{"formula": "tetragonal (P42/nmc) ZrO2 with Al on 12.5% of the cation sites and compensating vacancies on 3.12% of the O sites", "case": "stress-free, one quasi-random Zr28Al4O62 cell", "xc": "r²SCAN", "remark": "not checked against measurements; the tetragonal cell is distorted, and is tetragonal only on average", "shortest axis of the pseudocubic unit cell [Å]": 5.059, "middle pseudocubic lattice parameter [Å]": 5.089, "largest of the three pseudocubic cell lengths [Å]": 5.174}